DFT results

According to HSE06 ΔSCF on r2SCAN+rVV10 geometries, a surface O atom (bonded to H and Hf; 0.4 Å above the adsorbate-free surface's top heavy atom) beside intact adsorbed Ti(OMe)4 on hydroxylated monoclinic HfO2(-111), with 2.3 terminal OH and 2.3 bridging OH per nm² (coverage 0.76 per nm²) (remark: its lab check passed, but had no case like this; a bond of the surface opens) has an EB(O 1s) (adsorbate-free surface E_vac = 0, calibrated to one experimental line) of 535.59 eV and a XPS chemical shift of O 1s from the substrate component of 0.39 eV. According to HSE06 ΔSCF on r2SCAN+rVV10 geometries, a surface O atom (bonded to H and 2 Al; donating an H bond to O; 2.5 Å below the adsorbate-free surface's top heavy atom) beside intact adsorbed octafluorocyclobutane on Al2O3 (amorphous, 7.2 surface OH per nm²) (adsorption density 0.90 nm⁻²) (remark: its lab check passed, but had no case like this; one small patch, and a learned potential made the glass; the surface is metastable, as it has a lower form; a bond of the surface opens) has an EB(O 1s) (adsorbate-free surface E_vac = 0, calibrated to one experimental line) of 537.80 eV and a XPS chemical shift of O 1s from the substrate component of 1.81 eV.